Calculations on Li2MgFeSi5O13 in P-1 with r²SCAN yield a mass density of 2.97 g cm⁻³, a decomposition energy (negative if stable) of 33 meV/atom and an atomization energy per atom of 5.95 eV atom⁻¹.

Calculations on tetragonal BaMg<sub>2</sub>In<sub>2</sub> in I4/mmm with r2SCAN+rVV10 yield a mass density of 4.68 g cm⁻³, a decomposition energy (negative if stable) of -20 meV/atom, an atomization energy per atom of 2.65 eV atom⁻¹ and a N(E<sub>F</sub>) of 0.43 per eV per atom.

Calculations on monoclinic Bi<sub>3</sub>AsS<sub>6</sub> in P2<sub>1</sub>/m with r²SCAN yield a mass density of 5.55 g cm⁻³, a decomposition energy (negative if stable) of 63 meV/atom and an atomization energy per atom of 3.02 eV atom⁻¹.

With r2SCAN+rVV10, we obtain for orthorhombic BiSbTe in Pnma a mass density of 7.67 g cm⁻³, a decomposition energy (negative if stable) of 64 meV/atom, an atomization energy per atom of 2.70 eV atom⁻¹ and a N(E<sub>F</sub>) of 0.02 per eV per atom.

With r²SCAN, we obtain for orthorhombic PdBe<sub>2</sub> in Fddd a mass density of 6.69 g cm⁻³, a decomposition energy (negative if stable) of 33 meV/atom, an atomization energy per atom of 4.31 eV atom⁻¹ and a N(E<sub>F</sub>) of 0.20 per eV per atom.

With r2SCAN+rVV10, we obtain for tetragonal ErFeB in P4/nmm a mass density of 8.59 g cm⁻³, a decomposition energy (negative if stable) of 49 meV/atom and a N(E<sub>F</sub>) of 0.53 per eV per atom.

With r²SCAN, we obtain for monoclinic Ba<sub>7</sub>In<sub>2</sub>Se<sub>6</sub>F<sub>8</sub> in C2/m a mass density of 5.41 g cm⁻³, a decomposition energy (negative if stable) of -1 meV/atom and an atomization energy per atom of 4.78 eV atom⁻¹.

With r²SCAN, we obtain for Zr2TaC2 in Pmmm a mass density of 8.84 g cm⁻³, a decomposition energy (negative if stable) of 158 meV/atom, an atomization energy per atom of 7.62 eV atom⁻¹ and a N(E<sub>F</sub>) of 0.33 per eV per atom.

With r2SCAN+rVV10, we obtain for orthorhombic RuTlSn<sub>4</sub> in Cmcm a mass density of 8.93 g cm⁻³, a decomposition energy (negative if stable) of 165 meV/atom, an atomization energy per atom of 3.73 eV atom⁻¹ and a N(E<sub>F</sub>) of 0.56 per eV per atom.

With r2SCAN+U, we obtain for orthorhombic SnW<sub>12</sub>Mo<sub>11</sub>O<sub>48</sub> in Cmmm a mass density of 8.12 g cm⁻³ and a decomposition energy (negative if stable) of 2 meV/atom.

Calculations on monoclinic Ag<sub>2</sub>CdSiSe<sub>2</sub>S<sub>2</sub> in Pc with r²SCAN yield a mass density of 5.00 g cm⁻³, a decomposition energy (negative if stable) of 11 meV/atom and an atomization energy per atom of 3.33 eV atom⁻¹.

With r²SCAN, we obtain for Zn7Au(O2)8 in P-1 a mass density of 6.27 g cm⁻³, a decomposition energy (negative if stable) of 297 meV/atom and an atomization energy per atom of 3.15 eV atom⁻¹.

Calculations on Ni3ZnB2 in C2/m with r²SCAN yield a mass density of 7.93 g cm⁻³, a decomposition energy (negative if stable) of -14 meV/atom, an atomization energy per atom of 4.93 eV atom⁻¹ and a N(E<sub>F</sub>) of 0.31 per eV per atom.

Calculations on monoclinic ordered Ga<sub>0.25</sub>Al<sub>0.75</sub>N in Cm with r²SCAN yield a mass density of 4.03 g cm⁻³, a decomposition energy (negative if stable) of 5 meV/atom and an atomization energy per atom of 5.48 eV atom⁻¹.

Calculations on tetragonal Cu<sub>24</sub>Ti<sub>4</sub>OsMo<sub>3</sub>Se<sub>32</sub> in I-42m with r²SCAN yield a mass density of 5.57 g cm⁻³, a decomposition energy (negative if stable) of 13 meV/atom, an atomization energy per atom of 3.91 eV atom⁻¹ and a N(E<sub>F</sub>) of 0.12 per eV per atom.

With r²SCAN, we obtain for monoclinic Pd<sub>2</sub>ZnSi in P2<sub>1</sub> a mass density of 9.07 g cm⁻³, a decomposition energy (negative if stable) of 0 meV/atom, an atomization energy per atom of 4.14 eV atom⁻¹ and a N(E<sub>F</sub>) of 0.24 per eV per atom.

With r²SCAN, we obtain for triclinic Ag<sub>16</sub>Hg<sub>8</sub>CrSi<sub>7</sub>O<sub>32</sub> in P1 a mass density of 7.40 g cm⁻³, a decomposition energy (negative if stable) of 78 meV/atom and an atomization energy per atom of 3.95 eV atom⁻¹.

With r2SCAN+rVV10, we obtain for tetragonal Th<sub>4</sub>Ge<sub>3</sub>Se in I4/mmm a mass density of 9.22 g cm⁻³, a decomposition energy (negative if stable) of -2 meV/atom, an atomization energy per atom of 6.22 eV atom⁻¹ and a N(E<sub>F</sub>) of 0.41 per eV per atom.

With r²SCAN, we obtain for Zr5O2 in C2/c a mass density of 6.77 g cm⁻³, a decomposition energy (negative if stable) of 6 meV/atom, an atomization energy per atom of 6.59 eV atom⁻¹ and a N(E<sub>F</sub>) of 0.34 per eV per atom.

Calculations on tetragonal ScAl<sub>2</sub>Ge in I4/mmm with r2SCAN+rVV10 yield a mass density of 4.14 g cm⁻³, a decomposition energy (negative if stable) of 39 meV/atom, an atomization energy per atom of 4.39 eV atom⁻¹ and a N(E<sub>F</sub>) of 0.26 per eV per atom.

With r²SCAN, we obtain for orthorhombic Sr<sub>4</sub>SnO<sub>6</sub> in Cmce a mass density of 5.35 g cm⁻³, a decomposition energy (negative if stable) of 41 meV/atom and an atomization energy per atom of 5.22 eV atom⁻¹.

Calculations on orthorhombic FeZr<sub>23</sub>N<sub>12</sub> in Pmm2 with r²SCAN yield a mass density of 6.72 g cm⁻³, a decomposition energy (negative if stable) of 76 meV/atom, an atomization energy per atom of 6.66 eV atom⁻¹ and a N(E<sub>F</sub>) of 0.42 per eV per atom.

Calculations on cubic Y<sub>6</sub>In<sub>2</sub>O in Fm-3m with GGA-PBEsol yield a mass density of 5.92 g cm⁻³, a decomposition energy (negative if stable) of 39 meV/atom and a N(E<sub>F</sub>) of 0.70 per eV per atom.

With r²SCAN, we obtain for orthorhombic Sr<sub>2</sub>SiS<sub>4</sub> in Pnma a mass density of 2.80 g cm⁻³, a decomposition energy (negative if stable) of 24 meV/atom and an atomization energy per atom of 4.65 eV atom⁻¹. In the lab, Sr2SiS4 (monoclinic, P21/m) shows a density of 3.18 g/cm³ (direct density measurement).

With GGA-PBEsol, we obtain for orthorhombic Y<sub>3</sub>Pt in Pnma a mass density of 7.21 g cm⁻³, a decomposition energy (negative if stable) of -5 meV/atom and a N(E<sub>F</sub>) of 1.09 per eV per atom.

With r²SCAN, we obtain for monoclinic Cu<sub>2</sub>GeTe<sub>3</sub> in Cc a mass density of 6.01 g cm⁻³, a decomposition energy (negative if stable) of 15 meV/atom and an atomization energy per atom of 3.20 eV atom⁻¹. As measured, Cu2GeTe3 (phase not stated) has a density of 5.92 g/cm³.

Calculations on PrNi in Cmcm with r²SCAN yield a mass density of 7.44 g cm⁻³, a decomposition energy (negative if stable) of -12 meV/atom and a N(E<sub>F</sub>) of 0.77 per eV per atom.

Calculations on tetragonal Sc<sub>2</sub>RhGa in P4/mmm with r²SCAN yield a mass density of 6.17 g cm⁻³, a decomposition energy (negative if stable) of 24 meV/atom, an atomization energy per atom of 4.94 eV atom⁻¹ and a N(E<sub>F</sub>) of 0.53 per eV per atom.

With r²SCAN, we obtain for hexagonal MnGe in P6/mmm a mass density of 6.96 g cm⁻³, a decomposition energy (negative if stable) of 56 meV/atom, an atomization energy per atom of 3.65 eV atom⁻¹ and a N(E<sub>F</sub>) of 0.30 per eV per atom.

Calculations on Heusler ScAu<sub>2</sub>Al with r²SCAN yield a mass density of 11.03 g cm⁻³, a decomposition energy (negative if stable) of 28 meV/atom, an atomization energy per atom of 4.33 eV atom⁻¹ and a N(E<sub>F</sub>) of 0.44 per eV per atom.

Calculations on triclinic Sr<sub>3</sub>Ge<sub>2</sub>B<sub>6</sub>O<sub>16</sub> in P-1 with r²SCAN yield a mass density of 4.10 g cm⁻³, a decomposition energy (negative if stable) of -8 meV/atom and an atomization energy per atom of 6.24 eV atom⁻¹.

With r²SCAN, we obtain for monoclinic CaPd<sub>3</sub>Ge<sub>2</sub> in C2/m a mass density of 7.87 g cm⁻³, a decomposition energy (negative if stable) of 7 meV/atom, an atomization energy per atom of 4.40 eV atom⁻¹ and a N(E<sub>F</sub>) of 0.42 per eV per atom.